DFT results

crystal; symmetry; case; method; remark; result
Cu; Fm-3m; randomly placed As atoms on Cu sites, 12.0 per 100 lattice sites; PBEsol; -; "closest As···As contact 2.63 Å; minimum As–Cu nearest-neighbor distance 2.38 Å; closest Cu···Cu contact 2.43 Å"
a-Ga2O3; -; "O atom (bonded to 3 Ga; to 4 Ga without the defect; 3.60 Å from the defect) at an O vacancy (charge 0; the missing O was bonded to 4 Ga; nearest metals Ga at 2.0 Å, Ga at 2.1 Å, Ga at 2.3 Å, Ga at 2.3 Å and Ga at 3.1 Å)"; LAK on r²SCAN geometries; "such values missed their lab check; a learned potential made the glass"; oxygen-17 quadrupolar coupling C_Q 4.79 MHz
NbC; Fm-3m; Y migration by the vacancy mechanism, on Nb's site, paired with a vacancy of Nb, rich limits set by the pure elements or spontaneous vacancies, ignoring other compounds; optB86b-vdW on r²SCAN geometries; "the same calculation in r2SCAN missed its lab check; diffusion in real samples may be far faster"; "diffusion activation energy at the equilibrium vacancy concentration under Nb-rich conditions 8.56 eV; diffusion activation energy at the equilibrium vacancy concentration under C-rich conditions 8.44 eV"
cubic ZrN; Fm-3m; under uniaxial compression along [100], all other stress components relaxed; r2SCAN; "not checked against measurements; approximate; only a few wavevectors were tested"; "σ_true at first loss of stability (by phonon softening) 124.8 GPa; compressive strain (L_0 − L)/L_0 at the first loss of stability 12.1 %"
hydroxylated bixbyite In2O3(111) surface with a bridging OH density of 3.4 nm⁻²; -; reaction O-H* + GaCl3 → O-GaCl2* + HCl (first ligand exchange), 1.78 nm² supercell; ωB97M-V//r²SCAN+rVV10; "r2SCAN+rVV10 missed its lab check on barriers; other bonds change too; the saddle covers only part of the step"; "activation barrier from the adsorbed state 1.64 eV; E_TS relative to separated reactants -1.09 eV; reverse activation barrier with an intermediate as starting state 1.65 eV; E_a,overall incl. desorption (largest energy increase from any state to a later one) 1.64 eV"
zinc-blende GaAs; F-43m; C on As's site next to a vacancy of Ga, net spin 0 μB at charge 0 and 1 μB at charge -1, in a metastable form at charge -1; DD-r²SCAN; "the same atoms are lower as another defect; the pair isn't bound at some charges; such values missed their lab check"; "Franck–Condon energy E_FC in final charge state 0, from the ground-state geometry of initial charge state -1 0.39 eV; Huang–Rhys factor S for relaxation in charge state 0 from the geometry of charge state -1 32; accepting-mode phonon energy ħΩ for charge state 0, along the 0/-1 configuration coordinate 12 meV; Franck–Condon energy E_FC in final charge state -1, from the ground-state geometry of initial charge state 0 0.50 eV; Huang–Rhys factor S for relaxation in charge state -1 from the geometry of charge state 0 39; accepting-mode phonon energy ħΩ for charge state -1, along the 0/-1 configuration coordinate 12 meV"
rutile TiO2; P42/mnm; Ir on Ti's site, net spin 0 μB at charge -1 and 1 μB at charge -2; DD-r²SCAN; "depends on the cell's size; the host also self-traps holes; from an extrapolated curve; such barriers missed their lab check, and real ones can be far lower"; nonradiative hole capture barrier in the Marcus approximation, charge state -2 before capture 1.91 eV
initially bare Al(100), after adsorbing 12.6 S per nm²; -; reaction H2S(g) → S(surface) + H2(g), 1.27 nm² cell; RPBE//r²SCAN+rVV10; "r2SCAN+rVV10 missed its lab check; a rebuilt layer, which a real surface needn't reach"; coverage-averaged reaction energy, 0 → this coverage -1.35 eV
As substituting for Si at the coincidence interface of Si-terminated NiSi2(111) with N-terminated TiN(111); -; one solute atom per 0.88 nm², matched at 7:12 surface cells, rotated by 10.9°, TiN strained by -2.8% and -2.8%; PBEsol; "the same calculation in r2SCAN missed its lab check; an idealized interface, with no sites tried inside the TiN; the conductor would break within itself first; the fracture surfaces are metastable"; Rice-Wang change in work of separation per solute atom, solute on the NiSi2 fracture surface (negative if embrittling) -1.23 eV
a single Mg adatom on bare TaC(100); -; -; RPBE; the same calculation in r2SCAN+rVV10 missed its lab check on metal adatoms; energy of adsorption from the free atom (negative for stable adsorption) -0.663 eV
In(OH)2(H2O)-PH2 + Br2 reaction in water (In–P bond oxidation, cluster model of InP); -; stepwise oxidation mechanism, 3 additional explicit waters, etchant concentration 1 mol/L; LC-ωPBE-D3(BJ)/SMD//B3LYP-D4; "this method missed its lab check; no saddle was found, so a constrained structure stands in for it; includes the metal's uptake of water; the metal may hold too few waters"; ΔG_rel of the first saddle point vs. separated reactants, new P-Br bond with Br-Br breaking, 25 °C 7.3 kJ/mol
oxidation in aqueous solution of the Si-Si bond in SiF-Si at a corner atom of a ten-silicon-atom cage capped with H, mimicking a (111) face, by H2O2 together with HF; -; 3 extra waters included explicitly, relative to the preassociated etchant at 1 M, multistep oxidation path; ωB97M-V/C-PCM//B3LYP-D4; this method missed its lab check; "maximum Gibbs energy rise from the reactants or any minimum to a later transition state at 25 °C 99.3 kJ/mol; lg(k/s⁻¹) per bond from Eyring theory at 25 °C and c(preassociated etchant) = 1 mol/L -4.6"
amorphous indium gallium zinc oxide with an atomic ratio of In:Ga:Zn = 3:1:2; -; "H atom (neighbours In at 1.83 Å (which has 4 O), Zn at 1.99 Å (4 O); nearest O at 2.49 and 2.53 Å) at an O vacancy with one H 2.8 Å away (charge -1; as H on metal; the missing O was bonded to 1 In, 1 Ga and 2 Zn; the metals nearest to the vacant site are Ga at 1.5 Å, In at 1.8 Å, Zn at 2.7 Å, Zn at 2.9 Å and Zn at 3.0 Å)"; LAK on r²SCAN geometries; "such values missed their lab check, which had only other elements; a learned potential made the glass; it may ionize in a larger cell; metals trap two of the electrons, and in HSE06 such forms are almost never as stable as charge +1"; "C_Q(²H) 0.042 MHz; electric-field-gradient (EFG) asymmetry η 0.51"
C dangling bond back-bonded to three Si atoms near the SiO2/4H-SiC(1-100) interface; -; 1.2 Å into the 4H-SiC from interface 2, total charge 0, reaction: C• + H2 → C-H + H; r2SCAN; "one path at one site in one model; only H's modes are counted; the same calculation in HSE06 missed its lab check"; "ΔZPE of the forward barrier for H -0.017 eV; zero-point vibrational energy (ZPVE) correction to the forward barrier height, deuterium case -0.012 eV; zero-point contribution to the barrier of the back reaction with hydrogen -0.028 eV; ZPVE correction to the reverse reaction barrier with D -0.020 eV; ZPE correction to the reaction energy (H) 0.011 eV; difference in zero-point energy between products and reactants, with deuterium 0.008 eV"
reaction of HF with YCl2(H2O)–OY(OH)2(H2O) (model compound for Y2O3) that cleaves the Y–O linkage in aqueous solution; -; plus 3 explicit H2O, etchant conc. 1 M, route beginning with attachment of the incoming group to the metal; ωB97M-V/SMD//B3LYP-D4; "this method missed its lab check; another path, with a much lower barrier, may be taken instead; the metal has fewer neighbors than in many solids, so may react far more easily than its film; the metal may hold too few waters; ωB97M-V's barriers on metals are below measured ones; forms with a further bridge, which can be much lower, were left out"; "maximum Gibbs energy rise from the reactants or any minimum to a later transition state at 25 °C 54.7 kJ/mol; lg(k/s⁻¹) per bond from Eyring theory at 25 °C and c(etchant) = 1 mol/L 3.2"
bixbyite Y2O3; -; Fe_Y, charge -2, spin 3/2, on the Y site with 6 O at a mean 2.28 Å, about C1 symmetry, nucleus: Fe with 3 O at 1.96 to 2.14 Å, part of the defect and with the most spin; PBEsol on HSE06 geometries; "transition-metal guests' couplings missed their lab check; the orbital term is left out, and may be large"; "⁵⁷Fe isotropic HFC constant -24.0 MHz; ⁵⁷Fe dipolar hyperfine parameter A_dip (A∥ = A_iso + 2A_dip) 5.26 MHz"